Computed values

Within DFT (r2SCAN), cubic Co6La12Si [Im-3, no. 204] is found to have a plasma frequency of 1.81 eV, a rms Fermi velocity of 2.26 ×10⁵ m/s, a resistivity times mean free path of 37.8 ×10⁻¹⁶ Ω m² and a spin polarisation of current of 13 %.
Within DFT (r2SCAN), orthorhombic Ti4ScN5 [Immm, no. 71] is found to have a plasma frequency of 5.92 eV, a rms Fermi velocity of 5.96 ×10⁵ m/s, a resistivity times mean free path of 8.79 ×10⁻¹⁶ Ω m², a lowest plasma frequency of 4.96 eV, a highest plasma frequency of 6.95 eV and a resistivity times mean free path along best axis of 6.61 ×10⁻¹⁶ Ω m².